Simulation summary

| compound | space group | system | method | average DOS within approximately ±0.2 eV of the Fermi level [states/eV per atom] | spin polarization near the Fermi level [%] | largest single-site spin moment (m_max) [μ_B] |
|---|---|---|---|---|---|---|
| Co3Fe2Ni2Pd | Pmm2, orthorhombic | - | WC | 0.787 | -57.94 | 2.843 |
| TiYAl2O6 | P4/mmm | at 20 GPa | DFT (PBEsol) | 0.266 | 98.38 | 0.942 |